Simulation summary

Calculations on Ta at an interstitial site in diamond cubic Si (Fd-3m) (charge +2, spin 3/2, about Td symmetry, nucleus: Si with 4 Si at 2.35 to 2.36 Å, 9.73 Å from the atom with the most spin, mean of 12 alike) with PBEsol on HSE06 geometries (remark: sensitive to the k-mesh) yield a Voronoi spin population of the atom of 0.007 electrons.
Calculations on the reaction [C5H7O2]* + Hf(NMe2)4 → NMe2* + [C5H7O2]Hf(NMe2)3* (Hf(NMe2)4 = tetrakis(dimethylamido)hafnium) at a full inhibitor layer of acetylacetone (enol) (bound by Hacac + OH* → C5H7O2* + H2O; 2.8 per nm²) on OH-covered Cu2O(100) (5.6 bridging OH per nm²), a model for native Cu oxide (1.43 nm² supercell, gas pressure 10 Pa) with transition-state theory on optB88-vdW//r2SCAN+rVV10 (remark: not checked against measurements; from a constrained structure, not a true saddle; with estimated vibrations) yield an activation energy for reaction out of the adsorbed state from the Arrhenius equation at 250 °C of 1.84 eV, a log10(k/s⁻¹) from the adsorbed state at 250 °C of -7.8 and a log10 of the site-normalized forward reaction rate in s⁻¹ at 250 °C, treating the reaction as irreversible of -16.2.